First-principles data

4H-SiC (#186), substitutional sulfur on the silicon site (SSi), 4H polytype, charge state -1, point group Cs
functional: PBEsol at r2SCAN's lattice
average distance between the defect S and its 3 neighbouring C atoms in a supercell of 96 lattice sites sampled at a single k-point: 1.885 angstrom